Computed values

Q: What does PET-OMAD-S (machine-learned potential) give for tetragonal ordered Ga$_{0.5}$In$_{0.5}$N in P4/nmm, tetragonal?
A: The ΔE$_{f}$ is 0.1 eV per atom.

Task: estimate the DFT (r2SCAN) result for rhombohedral Ga$_{6}$P$_{5}$As in R3, rhombohedral.
Answer: calculated minimum direct band gap 1.511 eV